DFT results

[r²SCAN+rVV10] Nb₄GeSe₈ (No. 2): a-axis lattice constant = 3.491 Å, cell parameter along the b axis = 6.029 Å, c-axis length = 13.80 Å